First-principles data

monoclinic ZrO2 [P21/c], Si on Zr's site next to Ta on Zr's site, charge 0, spin 1/2, about C1 symmetry, nucleus: O with 1 Si at 1.69 Å and 2 Zr at 2.13 to 2.18 Å, 1.69 Å from the atom with the most spin
functional: r2SCAN on HSE06 geometries
remark: this charge is never the stable one; in a test radical the isotropic part was over 25% off the all-electron value
¹⁷O isotropic hyperfine coupling constant: -37.1 MHz
anisotropic part b of the ¹⁷O hyperfine interaction (A∥ = a_iso + 2b): -8.33 MHz

reactant complex (RC) for the ligand-exchange reaction RhCl3 + SiH2Cl2 → RhHCl2 + SiHCl3 in the gas phase, multiplicity = 1
functional: ωB97X-D3(BJ)
remark: a ground state's spin is unsure
relative entropy at 298 K and 1 bar (vs. separated reactants): -171.1 J/(mol K)